Task: estimate the r²SCAN result for a Be-for-Si substitution (Be_Si) in zirconium(IV) silicate (ZrSiO4) (I4_1/amd, No. 141) (1-in-8 replacement).
Answer: lattice constant a 6.619 Å, lattice constant c 5.982 Å, mean distance from the doped site to its 4 nearest neighbours 1.616 Å and change in volume per atom -0.250 %

Measurements on RhAsS (pyrite-type derivative) find a density of 7.22 g/cm³ (298 K, X-ray density).
Task: estimate the r²SCAN result for RhAsS (Pmn2_1, No. 31).
Answer: lattice constant a 3.661 Å, lattice constant b 4.743 Å, lattice constant c 5.816 Å, density 6.903 g/cm³, mean distance to the nearest neighbour 2.338 Å and shortest distance between two atoms 2.314 Å

Q: What does r²SCAN give for Ni11AsSi4 (P4/mmm, No. 123) (intermediate pair)?
A: The lattice constant a is 7.091 Å, the lattice constant c is 6.893 Å and the shortest distance between the two As atoms is 3.447 Å.

Task: estimate the HSE result for an O-for-S substitution (O_S) (next to 2 Ag and 2 Ge) in Ag2GeS3 (Cm, No. 8) (1-in-18 replacement).
Answer: lattice constant a 7.114 Å, lattice constant b 12.04 Å, lattice constant c 6.314 Å, mean distance from the doped site to its 4 nearest neighbours 2.524 Å and change in volume per atom -0.703 %